Calculated properties

1. bare TiC(100), reaction Hf(NMe2)4 → C8H23HfN4* + H* (by C-H scission; Hf(NMe2)4 = tetrakis(dimethylamido)hafnium), 1.21 nm² cell: RPBE//r2SCAN+rVV10 (remark: not checked against measurements) energy of the adsorbed products relative to the separated reactants 1.44 eV
2. clean Ru(0001), bis(ethylcyclopentadienyl)ruthenium adsorbed on a full inhibitor layer of butyltrihydroxysilane (bound by Si(nBu)(OH)3 → SiC4H11O3* + ½ H2; 5.1 per nm²), surface cell area 1.57 nm², p = 10 Pa: transition-state theory on r2SCAN+rVV10 (remark: not checked against measurements; with estimated vibrations) lg θeq for molecular adsorption at 250 °C, with no reactions considered -8.5